At the HSE06 level, Hf on In's site next to interstitial O in InGaZnO4 in P2/m (Ga and Zn ordered in rows, charge +2, spin 1/2, on the In site with 6 O at a mean 2.19 Å, about Cs symmetry, nucleus: In with 6 O at 2.16 to 2.24 Å, 4.76 Å from the atom with the most spin) (remark: the isotropic part lacks core polarization) shows an A(¹¹⁵In) principal value (smallest in magnitude) of -7.04 MHz, a ¹¹⁵In A-tensor principal component (middle in magnitude) of -7.50 MHz and a largest-magnitude principal component of the indium-115 hyperfine interaction of -7.62 MHz.

At the HSE06 level, Fe on In's site in bixbyite In2O3 in Ia-3 (charge +2, spin 3/2, on the In site with 6 O at a mean 2.18 Å, about S6 symmetry, nucleus: In with 6 O at 2.17 to 2.23 Å, 5.07 Å from the atom with the most spin, mean of 6 alike) (remark: the isotropic part lacks core polarization) shows an A(¹¹⁵In) principal value (smallest in magnitude) of 1.04 MHz, a ¹¹⁵In A-tensor principal component (middle in magnitude) of 1.10 MHz and a largest-magnitude principal component of the indium-115 hyperfine interaction of 1.45 MHz.